Calculated properties

Formula & Space group & Case & Functional & Adsorption energy of CO by HSE06 [eV] \\
\hline
Na₈Au₂Te₅Cl₃₀ & No. 2 & (0 0 1) slab, slab: large & the study of adsorption in HSE06 (starting from r2SCAN+rVV10's structures) & -0.63 \\
KNb₈O₁₄ & No. 164 & (0001) slab & the study of adsorption in HSE06 (starting from r2SCAN's structures) & -1.52 \\
Sm₂YAu₃Sb₄ & No. 122 & (1 1 0) slab & the study of adsorption in HSE06 (starting from r2SCAN's structures) & -0.61 \\
Cd₃TeS₂ & No. 43 & (0 1 0) slab & the study of adsorption in HSE06 (starting from r2SCAN+rVV10's structures) & -0.14 \\
CuZn₂AlS₄ & No. 111 & (0 0 1) slab & the study of adsorption in HSE06 (starting from r2SCAN's structures) & -0.17 \\
BiCuCl₄ & No. 91 & (1 1 0) slab, slab: large & the study of adsorption in HSE06 (starting from r2SCAN's structures) & -0.60 \\
ZnSc₂Se₄ & No. 227 & (1 0 0) slab, slab: large & the study of adsorption in HSE06 (starting from r2SCAN's structures) & -0.51 \\
SrCuSbS₃ & No. 31 & (1 1 0) slab, slab: large & the study of adsorption in HSE06 (starting from r2SCAN+rVV10's structures) & -0.55 \\
PdAlF₅ & No. 15 & (0 0 1) slab & the study of adsorption in HSE06 (starting from r2SCAN's structures) & -0.85 \\
NaCuSe & No. 129 & (0 0 1) slab & the study of adsorption in HSE06 (starting from r2SCAN's structures) & -0.09 \\
Sc₂Te₃ & No. 15 & (1 0 1) slab & the study of adsorption in HSE06 (starting from r2SCAN's structures) & -0.65 \\
V₁₀Ge₅C₆ & No. 187 & (0001) slab & the study of adsorption in HSE06 (starting from r2SCAN's structures) & -0.18 \\
KZr₃O₂N₂ & No. 166 & (0001) slab & the study of adsorption in HSE06 (starting from r2SCAN's structures) & -0.14 \\
Cs₄NiPtAs₄ & No. 58 & (1 0 0) slab & the study of adsorption in HSE06 (starting from r2SCAN's structures) & -0.49 \\
Mg₂NiH₄ & No. 15 & (1 1 -1) slab, slab: large & the study of adsorption in HSE06 (starting from r2SCAN's structures) & -0.37 \\
Ac₂MgTiS₆ & No. 14 & (0 1 0) slab, slab: large & the study of adsorption in HSE06 (starting from r2SCAN+rVV10's structures) & -0.37 \\